Simulation summary

According to r²SCAN-D4/SMD//B3LYP-D4, the aqueous Si-Si bond oxidation reaction Si(SiH3)2(OH)-SiH3 + H2O2 (cluster model of silicon) (3 more waters included explicitly, 1 mol dm⁻³ etchant, oxidation proceeds stepwise) (remark: this method missed its lab check; the change with temperature is unreliable) has a lg(k/s⁻¹) per bond from Eyring theory at 80 °C and c(etchant) = 1 mol/L of 1.3.
At the transition-state theory on optB88-vdW//r²SCAN+rVV10 (no better than guessing on published processes) level, the initial uptake of bis(cyclopentadienyl)ruthenium after the inhibitor trimethoxy(propyl)silane (100 Pa; a full layer wherever it stays) on bare TiN(100) versus amorphous SiO2 with 4.1 OH per nm² (precursor at 10 Pa) (remark: r2SCAN+rVV10 missed its lab check on sticking probabilities; first steps on ideal surfaces, not a film's selectivity; one patch of a glass that a learned potential made; the limits are for a further step that takes 1 s or no time; the slab has a lower form; this approach missed its lab check on selectivity; uptake on TiN(100) may be too high) shows a lower bound on log₁₀(r_TiN(100)/r_SiO2) at 250 °C of 39.3, a lower bound on log₁₀(r_TiN(100)/r_SiO2) at 350 °C of 33.2, a log10 of the TiN(100)/SiO2 uptake rate ratio, upper limit, at 250 °C of 42.9 and a log10 of the TiN(100)/SiO2 uptake rate ratio, upper limit, at 350 °C of 36.2.
At the r²SCAN+rVV10 level, (Mg, Zr)-codoped w-AlN with Mg on 8.33% and Zr on 8.33% of cation sites (single-domain, fully relaxed Al40Mg4Zr4N48 supercell, one special quasi-random structure) (remark: not checked against measurements) shows a piezoelectric constant e33 of 1.92 C/m², a piezoelectric constant e31 of -0.67 C/m², a piezoelectric constant e15 of -0.33 C/m² and a piezoelectric stress constant e31,f of a clamped thin film of -1.40 C/m².
At the DD-PBE0 + transition-state theory with r²SCAN prefactors level, a-In-Ga-O (In:Ga = 2:1) containing an H_i defect (180-atom model no. 6) (remark: a learned potential made the glass; the activation energy is too high, to judge by measurements) shows a common logarithm of the defect's diffusion coefficient in cm² s⁻¹, charge state +1, 100 °C of -20.4, a common logarithm of the defect's diffusion coefficient in cm² s⁻¹, charge state +1, 200 °C of -16.3, a common logarithm of the defect's diffusion coefficient in cm² s⁻¹, charge state +1, 300 °C of -13.7 and a common logarithm of the defect's diffusion coefficient in cm² s⁻¹, charge state +1, 400 °C of -11.8.
According to RPBE on rescaled r²SCAN geometries, an unsupported (111) film with a thickness of 1.15 nm, made of Al (Fm-3m, #225) (5 atomic layers thick, top surface covered by an ordered chlorine overlayer at 7.3 atoms nm⁻²) (remark: this method missed its lab check on elements' work functions) has a work function Φ averaged over both faces of 4.25 eV.
At the harmonic transition-state theory on r²SCAN+rVV10//rev-vdW-DF2 level, cyclo[C(CH(CH3)2)CH2CH2CH(CH3)CHCH](ads) → cyclo[C(CH(CH3)2)CH2CH2C(CH3)CHCH](ads) + H(ads) on Ru(10-15) (remark: the same calculation in rev-vdW-DF2 missed its lab check on barriers) shows a log10 kf(200 °C) in s⁻¹ of 11.6, a log10 kf(300 °C) in s⁻¹ of 11.9, a log10 kf(400 °C) in s⁻¹ of 12.2 and a lg(k_rev/s⁻¹) at 300 °C, site-normalised, unit coverages of 5.6.
According to transition-state theory on HSE06-D3(BJ)//r²SCAN+rVV10, the reaction O-H* + Mo(cht)(CO)3 → O-Mo(CO)3(cht·H)* (Mo(cht)(CO)3 = tricarbonyl(cycloheptatriene)molybdenum) at a full inhibitor layer of butylphosphonic acid (bound by BuPO3H2 + OH* → PC4H10O3* + H2O; 3.4 per nm²) on amorphous SiO2 with 4.1×10¹⁴ OH/cm² (cell footprint 1.45 nm², gas pressure set to 10 Pa) (remark: not checked against measurements; an unconfirmed saddle; one patch of a glass that a learned potential made; the slab has a lower form; with estimated vibrations) has a base-10 logarithm of the unimolecular rate constant from the adsorbed state in s⁻¹ at 250 °C of -14.9.
According to r²SCAN+rVV10, F/AlN(0001) (top Al atoms 3/4 NH2, 1/4 NH3) (surface coverage 1.00 /nm²) (remark: the slab has an unscreened polarization field) has a distortion energy of the surface on adsorption of 1.42 eV, an interaction energy of the deformed adsorbate and surface of -3.78 eV, a non-local dispersion part of the adsorption energy of -0.05 eV, a zero-point energy change upon adsorption (ΔZPE) of 0.04 eV and a maximum harmonic frequency of the adsorbate of 315 cm⁻¹.
According to ωB97M-V//r²SCAN+rVV10, the reaction O-[C4H12NSi]* + Hf(OtBu)4 → O-Hf(OtBu)3* + [C4H12NSi]OtBu (Hf(OtBu)4 = tetrakis(tert-butoxo)hafnium) at a full inhibitor layer of bis(dimethylamino)dimethylsilane (bound by SiMe2(NMe2)2 + H* → SiC4H12N* + C2H7N; 1.7 per nm²), less one molecule per cell, on amorphous HfO2 with 6.7×10¹⁴ OH/cm² (1.19 nm² supercell) (remark: not checked against measurements; from a constrained structure, not a true saddle; one patch of a glass that a learned potential made) has a saddle-point energy relative to the isolated reactants of -0.28 eV.
At the scalar-relativistic LDA level, an isolated Y⁰–Ta⁰ atom pair (lowest state identified, spin-unrestricted SCF) (remark: unlike r2SCAN's) shows a difference between the numbers of majority- and minority-spin electrons at 1.4 Å of 2, a difference between the numbers of majority- and minority-spin electrons at 1.5 Å of 2, a difference between the numbers of majority- and minority-spin electrons at 1.6 Å of 2 and a difference between the numbers of majority- and minority-spin electrons at 1.8 Å of 2.
According to r²SCAN-D4//ωB97X-D3(BJ), the gas-phase reaction Hf(CH3O)(MeCp)2(CH3) + C6H5OH → Hf(OC6H5)(MeCp)2(CH3) + CH3OH (second reactant: a molecular model of a phenolic hydroxyl; surface modeled: an oxidised carbon mask, or a resist) (remark: not checked against measurements) has an enthalpy change from reactants to products at 298 K of -14.8 kJ mol⁻¹.
According to PBE0-D3(BJ)//ωB97X-D3(BJ), the gas-phase ion-pair formation e⁻ + VO(OMe) → VO⁺ + OCH3⁻ + e⁻ (remark: not checked against measurements) has a thermodynamic threshold energy at 0 K of 9.80 eV.
At the r²SCAN ΔSCF on HSE06 geometries level, an Al atom (bonded to 5 O at 1.79 to 2.04 Å; 1.7 Å from the defect's centre; 2.0 Å into the amorphous Al2O3 from the interface) at an O vacancy (charge +2; 0.3 Å into the amorphous Al2O3 from the interface) in a stack of bilayer of a-ZrO2 on top of a-Al2O3 (remark: atoms' shifts narrowly missed their lab check; one small model of the interface; includes a wider rearrangement of the stack; atoms move off their sites; the defect has rebonded away from its first site; the frozen core made Al's shifts 12% off in test molecules; not converged with the cell's size) shows a ΔBE (Al 2p, same atom, with defect minus without) of 0.35 eV.
At the r²SCAN-D4//ωB97X-D3(BJ) level, the gas-phase dissociative electron attachment e⁻ + SbMe2(SMe) → SbMe2 + SMe⁻ (remark: not checked against measurements) shows a thermodynamic threshold energy at 0 K of 0.75 eV.
At the r²SCAN on HSE06 geometries level, interstitial Y in diamond cubic Si (Fd-3m) (charge 0, spin 3/2, about Td symmetry, nucleus: Si with 4 Si at 2.35 Å, 5.97 Å from the atom with the most spin, mean of 12 alike) (remark: the ground state is unsure; probably depends on the cell's size) shows an integrated spin magnetization in the atom's Voronoi volume of 0.010 electrons.
At the r²SCAN level, an O atom (bonded to 3 Ga; 3.94 Å from the defect) at interstitial H (charge -1; as H on metal; nearest metals In at 1.8 Å, Ga at 2.1 Å, In at 2.3 Å, Ga at 3.3 Å and In at 3.4 Å) in amorphous In-Ga mixed oxide with a molar In-to-Ga ratio of 1:1 (remark: such values missed their lab check; a learned potential made the glass; usually not the lowest form at this charge) shows a C_Q (e²qQ/h) of ¹⁷O of 5.77 MHz and a η (EFG) of 0.40.
At the PBEsol + Boltzmann transport level, SrAg2Si2 (I4/mmm) (remark: the same calculation in r2SCAN missed its lab check) shows a ρph along the a axis at 295 K of 10.8 μΩ cm, an electron-phonon resistivity at 295 K along [001] of 7.06 μΩ cm and an average electrical resistivity over crystal directions at 295 K, phonon scattering only of 9.17 μΩ cm.
At the CCSD(T)//ωB97X-D3(BJ) level, the gas-phase dissociative ionization e⁻ + B(vinyl)Cl2 → BCl2 + C2H3⁺ + 2 e⁻ (remark: not checked against measurements) shows a thermodynamic threshold energy at 0 K of 13.59 eV.
According to r²SCAN, the N_O defect in a-In-Ga-Zn-O with a cation ratio of In:Ga:Zn = 3:1:1 (in place of an O atom that was bonded to Zn at 1.91 and 1.94 Å and In at 2.10 Å, Fermi level at the bottom of the conduction band, with 1/2 N2 and 1/2 O2 as references) (remark: a learned potential made the glass; not checked against measurements, and a related check on crystals missed; one site in one model; may include the glass's own relaxation; includes a lasting rearrangement of the glass) has a ΔEf (charge +1) of 5.15 eV.
According to transition-state theory on CCSD(T)//PBE0-D3(BJ), the gas-phase reaction InMe2(tBu) → InHMe2 + Me2C=CH2 (remark: not checked against measurements) has a log10 k_uni (s⁻¹) in the high-pressure limit at 200 °C of -5.6, a log10 k_uni (s⁻¹) in the high-pressure limit at 300 °C of -2.5 and a log10 k_uni (s⁻¹) in the high-pressure limit at 400 °C of -0.3.
At the HSE06 level, oxygen vacancy near the a-Al2O3/a-InGaZnO4 interface (layer: amorphous InGaZnO4, distance from interface 1: 0.2 Å, bonded atoms: 1 Al + 1 Ga + 1 Zn) (remark: one site in one model; one charge is only metastable; the glass itself may hold the carrier; a lower structure may be missing; this method missed its lab check) shows a (+2/+1) charge transition level above the a-InGaZnO4 VBM of 3.30 eV, a conduction band minimum of amorphous InGaZnO4 minus the (+2/+1) charge transition level of -0.67 eV, a (+2/+1) charge transition level above the a-Al2O3 VBM of 2.91 eV, a conduction band minimum of amorphous Al2O3 minus the (+2/+1) charge transition level of 2.53 eV, a (+2/0) charge transition level above the a-InGaZnO4 VBM of 2.71 eV and a conduction band minimum of amorphous InGaZnO4 minus the (+2/0) charge transition level of -0.08 eV.
At the r²SCAN level, an O atom (neighbours Zn at 1.86 Å (which has 3 O), Zn at 1.90 Å (4 O), Zn at 1.91 Å (4 O); 2.55 Å from the defect) at interstitial H (charge 0; as H on metal; nearest metals Zn at 1.7 Å, Zn at 2.8 Å, Ga at 3.2 Å, Ga at 3.3 Å and Ga at 3.4 Å) in amorphous Ga-Zn mixed oxide with a molar Ga-to-Zn ratio of 2:1 (remark: a learned potential made the glass; this form is never the stable one in HSE06) shows an isotropic ¹⁷O hyperfine constant a_iso of -32.0 MHz, a ¹⁷O hyperfine principal value (smallest in magnitude) of 2.0 MHz, a principal ¹⁷O hyperfine coupling constant of intermediate magnitude of 2.0 MHz and a largest-magnitude ¹⁷O A-tensor principal component of -101 MHz.
According to RPBE + transition-state theory with r²SCAN vibrations, surface V_Al on NiAl(110) (CsCl prototype, Al/Ni termination) (ideal truncation of the bulk crystal) (remark: the same calculation in r2SCAN missed its lab check on pure metals' adatoms) has a log10 of the surface-defect hopping diffusivity in cm²/s at 300 °C, parallel to [001] of -11.2, a log10 of the surface diffusion coefficient for mass transport times layer thickness, δD_s in cm³/s, at 100 °C along [001] for the stoichiometric crystal of -42.6, a log10 of the surface diffusion coefficient for mass transport times layer thickness, δD_s in cm³/s, at 300 °C along [001] for the stoichiometric crystal of -31.2 and a log10 of the surface diffusion coefficient for mass transport times layer thickness, δD_s in cm³/s, at 400 °C along [001] for the stoichiometric crystal of -28.1.
At the DD-r²SCAN level, interstitial H next to interstitial O in bixbyite In2O3 (Ia-3) (in its lowest form at each charge) (remark: not checked against measurements) shows a (1+/1−) transition level above the valence band of 2.30 eV, a ∂(ε(+1/-1) − E_VBM)/∂P of 1 meV/GPa and a d(EC − ET)/dp, +1/-1 level of 34 meV/GPa.